formula; case; theory; root-mean-square displacement of Al along one axis at 298 K by r2SCAN [Å]
B3 aluminum arsenide; element: Al; r2SCAN+rVV10, harmonic; 0.09